Simulation summary

Calculations on Al3GaAs4 [P3m1, #156] with hybrid DFT (HSE06) yield a computed smallest direct gap of 1.977 eV. As measured, Ga0.25Al0.75As (alloy, F-43m) has a smallest direct gap of 2.42 eV (300 K, Schottky barrier photoresponse). Calculations on HfSr2S4 [Pbam, #55] (+0.5% uniaxial strain along [010]) with hybrid DFT (HSE06) yield a computed smallest direct gap of 2.445 eV.